Calculated properties

stannite Cu2ZnSiTe4 (I-42m), S substituting for Te, 1 in 16 by HSE06 hybrid DFT -> calculated widest band gap in the vicinity of the Fermi level 1.118 eV, calculated energy gap between occupied and unoccupied states 1.118 eV; vs expt.: undoped Cu2ZnSiTe4 (tetragonal, I-42m): band gap 1.47 eV
TaW3S8 (No. 44), V_W^0 center (site 2 of 2), 24-atom cell by r2SCAN meta-GGA -> D(E) averaged from about 0.4 eV below to about 0.4 eV above EF 0.213 states/eV per atom